Computed values

| formula | space group | theory | remark | mixing energy relative to Li2LaBiSe4 and Li2LaBiS4 in the P2/m structure [meV atom⁻¹] |
|---|---|---|---|---|
| BiLaLi2Se2S2 | No. 10 | SOGGA | doubtful: it includes the strain energy of another functional's geometry | 21.03 |